Computed values

La2Cr2CSi2 (I4/mmm), at 6 GPa | PBEsol | atomic volume 16.4 A^3/atom
ordered Hg0.5Mg0.5Se (R3m) | r²SCAN | calculated direct band gap 0.636 eV